First-principles data

gaseous Al(acac)(CH3)2, acac: acetylacetonate by PBE0-D3(BJ) → permanent electric dipole moment 4.59 D, highest occupied molecular orbital energy -6.67 eV, calculated HOMO–LUMO separation 4.79 eV, vibrational energy at 0 K 485.5 kJ mol⁻¹, molar entropy in the standard state at 298 K 472 J/(mol K)
an isolated pair of neutral Ca and Cr atoms, lowest electronic state found, positive if the Cr end is positive by scalar-relativistic r2SCAN → electric dipole moment μ(r = 1.8 Å) -3.82 D, electric dipole moment μ(r = 2 Å) -2.92 D, electric dipole moment μ(r = 2.2 Å) -0.13 D, electric dipole moment μ(r = 2.4 Å) -0.08 D, electric dipole moment μ(r = 2.6 Å) -0.10 D
isolated neutral Ru–In atom pair, lowest electronic state found, positive when In carries the partial positive charge by scalar-relativistic r2SCAN → electric dipole moment μ(r = 2.4 Å) -0.74 D
gaseous SnClI, name: chloroiodotin by ωB97M-V without VV10//ωB97X-D3(BJ) → total dipole moment 2.81 D
gaseous Ga2(dmae)2Cl4, from the crystal with space group P21/c, 2 formula units per primitive cell by rev-vdW-DF2 → total dipole moment 1.62 D, lowest harmonic frequency ω_min 26 cm-1, average Ga-Cl bond distance 2.201 Å, average Ga-O bond distance 1.975 Å, average Ga-N bond distance 2.194 Å
gaseous Ti(C5H10NO2)4 (C5H10NO2 has SMILES CCN(CC)C(=O)[O-]), from the crystal with space group P21/c, 4 formula units per primitive cell, an ordered model of a disordered crystal by rev-vdW-DF2 (remark: a free molecule wasn't fully relaxed) → total dipole moment 0.46 D, average Ti-O bond distance 2.101 Å
gaseous AlMe(NEtMe), name: (ethylmethylamido)(methyl)aluminium by ωB97M-V without VV10//ωB97X-D3(BJ) → total dipole moment 0.52 D
gaseous W(CH3CH(CH3)O)F5 by ωB97X-D3(BJ) → permanent dipole moment 5.52 D